1. ordered Ga0.5Al0.5As (space group P3m1, trigonal): HSE06@PBE computed E_gap 1.25 eV
2. Ba2TiSnO6 (space group Pmm2, orthorhombic), +0.5% (010) biaxial strain: DFT (PBEsol) computed E_gap 2.09 eV
3. In3B5N8 (space group Pmm2, orthorhombic): PBE0@PBE computed E_gap 2.23 eV
4. α-plumbous oxide: HSE06@PBE computed E_gap 2.01 eV [observed: band gap = 1.9 eV (litharge (α, tetragonal))]
5. YScAlN3 (space group Imm2): hybrid DFT (HSE06) computed E_gap 1.60 eV
6. Mn2Co4SnSb (space group R-3m): rVV10 computed E_gap 0.00 eV
7. PbAl2S4 (space group Cccm), -1% biaxial strain in the (001) plane: DFT (LDA) computed E_gap 2.42 eV
8. Na2LiTe3 (space group Cmcm, orthorhombic): DFT (PBE) computed E_gap 0.00 eV